Calculated properties

When trisilylamine adsorbed on bare MgO(100) (molecularly adsorbed at 0.71 per nm²) is calculated with r2SCAN+rVV10 (remark: at best metastable, as a reacted form is lower in r2SCAN+rVV10), the length of the shortest adsorbate-to-surface N-Mg bond is 2.43 Å, the length of the shortest adsorbate-to-surface Si-O bond is 1.70 Å, the maximum change in Si–N bond length upon adsorption is 0.092 Å and the maximum change in Si–H bond length upon adsorption is 0.077 Å.